compound & space group & theory & magnetic moment per atom [μB/atom] \\
\hline
triclinic Sn$_7$Ge$_{15}$IrO$_{44}$(PO$_4$) & P1, triclinic & r2SCANh & 0.00 \\
tetragonal Ti$_6$ReOs$_4$Bi & P4/mmm, tetragonal & r2SCAN & 0.00 \\
monoclinic LiGeSi$_3$As$_4$ & Cm, monoclinic & r2SCAN+rVV10 & 0.00 \\
hexagonal LiTiW$_3$Si$_8$N$_{16}$ & P$\bar{6}$m2, hexagonal & r2SCAN & 0.00 \\
As2 Na1 Sc4 Te3 & P6$_{3}$/mmc, #194 & r2SCAN & 0.00 \\
orthorhombic SnSiO$_4$ & Cmcm, orthorhombic & PBEsol & 0.00 \\
tetragonal La$_2$SnO & I$\bar{4}$2d, tetragonal & r2SCAN & 0.00 \\
orthorhombic Sr$_3$Cd$_2$As$_2$Se$_2$ & Pnnm, orthorhombic & r2SCAN+rVV10 & 0.00 \\